Simulation summary

| formula | symmetry | case | method | remark | result |
|---|---|---|---|---|---|
| CdSiAsP | No. 9 | P monovacancy | HSE | further charges may be stable | (+3/+1) level relative to the valence band maximum 0.20 eV; (+3/+1) level's depth below the conduction band minimum 1.62 eV; (+1/0) level relative to the valence band maximum 0.60 eV; (+1/0) level's depth below the conduction band minimum 1.22 eV; (0/-1) level relative to the valence band maximum 0.61 eV; (0/-1) level's depth below the conduction band minimum 1.21 eV |
| BeZnGe2As4 | I-4 | neutral Ge vacancy, site 2d at 0 0.5 0.75, Ge-rich | r²SCAN | ends as As on Ge's site beside a vacancy of As | E<sub>form</sub> 2.03 eV |
| Cu<sub>2</sub>SiTe<sub>3</sub> | No. 9 | (010) surface, top layer half a layer of Cu<sub>2</sub>Te<sub>2</sub>, then CuSiTe<sub>2</sub>, from the bulk band edges | r2SCAN+rVV10 | - | ionisation energy 4.55 eV |
| β-trisilicon tetranitride | No. 176 | pair made of a substitutional B impurity at the Si site and a substitutional Hf impurity at the Si site | r²SCAN | - | (0/-1) level relative to the valence band maximum 0.43 eV |
| brannerite-type ZnV2O6 | C2/m | Zn vacancy, in the growth that favours it most | r2SCAN with HSE06 band edges | - | E<sub>form</sub> (E<sub>F</sub> at midgap) 2.15 eV |
| YSn<sub>2</sub> | No. 63 | (021) surface, top layer Sn, then Sn and Y | r²SCAN | - | electron work function 4.35 eV |
| 4H-carborundum | - | pair made of a substitutional B impurity at the Si site and a substitutional B impurity at the Si site | HSE | - | (0/-1) level relative to the valence band maximum 0.95 eV; (0/-1) level's depth below the conduction band minimum 2.19 eV; (-1/-2) level relative to the valence band maximum 1.12 eV; (-1/-2) level's depth below the conduction band minimum 2.02 eV |
| Cu3PS4 | Pmn21 | P and S on each other's sites, charge: 0 | r²SCAN | - | energy cost of swapping two nearby atoms 3.12 eV |
| BeGeN<sub>2</sub> | No. 33 | Be monovacancy | r2SCAN with HSE06 band edges | further charges may be stable | (-1/-2) level relative to the valence band maximum 1.96 eV; (-1/-2) level's depth below the conduction band minimum 3.07 eV |
| Cd<sub>3</sub>BeS<sub>4</sub> | No. 121 | S antisite on the Cd site, site at 0 0 0, multiplicity 2, Wyckoff letter a | r2SCAN with HSE06 band edges | further charges may be stable | (-1/-2) level relative to the valence band maximum 2.01 eV; (-1/-2) level's depth below the conduction band minimum 0.70 eV |
| Ba<sub>3</sub>Si<sub>4</sub> | No. 136 | (001) surface, top layer half a layer of Ba, then Ba, from the bulk band edges | r²SCAN | - | ionisation energy 2.51 eV |
| LiCaMgSiN<sub>3</sub> | No. 12 | (11-1) surface, top layer CaN, then LiMg | r²SCAN | - | surface relaxation Δz of the outer N atoms (relative to the slab center, outward positive) -0.02 Å; surface relaxation Δz of the outer Ca atoms (relative to the slab center, outward positive) 0.09 Å |
| In<sub>3</sub>(PO<sub>4</sub>)<sub>2</sub> | No. 220 | - | r²SCAN | - | distance between the nearest phosphorus and oxygen atoms 1.53 Å; distance between the nearest indium and oxygen atoms 2.10 Å |
| PdSiS<sub>3</sub> | No. 12 | (20-1) surface, top layer S, then Pd | r2SCAN+rVV10 | - | surface relaxation Δz of the outer S atoms (relative to the slab center, outward positive) 0.02 Å |
| AgGaSeS | No. 24 | (011) surface, top layer S, then Ga, from the bulk band edges | r²SCAN | - | CBM depth below vacuum 4.75 eV |
| MgCd<sub>2</sub>Te<sub>3</sub> | No. 9 | Te monovacancy, lattice site 4a (0.37 0.08 0.12), growth environment most favourable for its incorporation | r2SCAN+rVV10 with HSE06 band edges | further charges may be stable | formation energy at the VBM for charge state +2 0.05 eV; formation energy at the VBM for charge state 0 2.04 eV; formation energy at the VBM for charge state -1 3.89 eV; formation energy at the VBM for charge state -2 5.72 eV; formation energy at the VBM for charge state -3 8.67 eV |
| baddeleyite (zirconium(IV) oxide) | - | pair made of a substitutional Mg impurity at the Zr site and a substitutional Y impurity at the Zr site | HSE | - | metastable (-1/-2) level relative to the valence band maximum 1.99 eV; metastable (-1/-2) level's depth below the conduction band minimum 3.21 eV; metastable (-2/-3) level relative to the valence band maximum 1.17 eV; metastable (-2/-3) level's depth below the conduction band minimum 4.04 eV |
| CsSmSiS<sub>4</sub> | No. 19 | Sm monovacancy | HSE | 4f levels left out | (+2/+1) level relative to the valence band maximum 0.12 eV; (+2/+1) level's depth below the conduction band minimum 3.70 eV; (+1/-1) level relative to the valence band maximum 1.07 eV; (+1/-1) level's depth below the conduction band minimum 2.75 eV; (-1/-3) level relative to the valence band maximum 2.28 eV; (-1/-3) level's depth below the conduction band minimum 1.54 eV |
| BaAl<sub>2</sub> | No. 227 | (110) surface, top layer half a layer of Al, then BaAl | r²SCAN | - | specific surface energy 0.55 J/m2 |
| Ag<sub>3</sub>InGa<sub>2</sub>Se<sub>6</sub> | No. 82 | (105) surface, top layer Ag, then Se, from the bulk band edges | r2SCAN+rVV10 | - | CBM depth below vacuum 4.93 eV |
| gadolinium ruthenate (Gd<sub>2</sub>Ru<sub>2</sub>O<sub>7</sub>) | No. 227 | - | r²SCAN | - | theoretical minimum direct energy gap 0.33 eV |
| La4N2Se3 | C2/c | Dy on La's site, site 8f at 0.16 0.42 0.57 | HSE | further charges may be stable; 4f levels left out | (+4/0) level relative to the valence band maximum 0.58 eV; (+4/0) level's depth below the conduction band minimum 1.81 eV |
| InSiTe | No. 166 | neutral Si monovacancy, under silicon-rich conditions | r2SCAN+rVV10 | - | E<sub>form</sub> 1.04 eV |
| BaSr<sub>2</sub>ZnO<sub>4</sub> | No. 63 | (130) surface, top layer half a layer of Zn, then Ba, from the bulk band edges | HSE | - | CBM depth below vacuum 0.12 eV |
| α-elemental boron | No. 166 | (10-14) surface, top layer B, then B, from the bulk band edges | HSE | - | ionisation energy 5.43 eV |
| Ca<sub>10</sub>(PO<sub>4</sub>)<sub>6</sub>Te | No. 147 | (10-11) surface, top layer O (out of CaO<sub>2</sub>), then Ca (out of CaO), O (out of CaO), O, PO, CaO (out of CaO<sub>2</sub>) and PO<sub>2</sub>, from the bulk band edges | HSE | - | CBM depth below vacuum 1.26 eV |
| Y3BiO7 | P-1 | interstitial Y, in equilibrium with the phases into which the crystal would decompose | r2SCAN with HSE06 band edges | further charges may be stable | formation energy at the VBM for charge state +3 -0.05 eV; formation energy at the VBM for charge state +2 1.77 eV; formation energy at the VBM for charge state +1 3.05 eV |
| zinc-blende SiGe | F-43m | P on Ge's site next to P on Si's site, an ordered alloy | r²SCAN | P_Ge–P_Si(+2) can rearrange into a lower defect; P_Ge–P_Si can rearrange into a lower defect; P_Si(+1) can rearrange into a lower defect | pair binding energy (positive = bound) for P<sub>Ge</sub><sup>+1</sup> + P<sub>Si</sub><sup>+1</sup> → (P<sub>Ge</sub>-P<sub>Si</sub>)<sup>+2</sup> -0.76 eV |
| NdPS | No. 62 | (001) surface, top layer S, then S and Nd, from the bulk band edges | HSE | 4f levels left out | CBM depth below vacuum 4.94 eV |
| quartz (silicon(IV) oxide) | No. 154 | pair made of a substitutional C impurity at the O site and a substitutional S impurity at the O site | HSE | the host may rearrange around C_O–S_O(+2) | total magnetic moment in charge state +2 0 μ_B |
| calcium difluoride (CaF<sub>2</sub>) | No. 225 | Ca self-interstitial | HSE | - | E<sub>ZPL</sub> (hole capture, initial charge +1) 8.42 eV; Franck–Condon shift for hole capture at charge +1 1.20 eV; mean phonon energy E<sub>ph</sub> for capture of a hole by the +1 charge state 52 meV; lower-bound Huang-Rhys factor for capture of a hole by the defect with charge +1 23.1; classical barrier for nonradiative hole capture in charge state +1 10.80 eV; E<sub>em</sub> (radiative h⁺ capture, initial charge +1) 7.21 eV |
| YHfAu4 | P4/mmm | (110) surface, ending in YHfAu4 over YHfAu4 | r²SCAN | - | specific surface energy 1.12 J/m2 |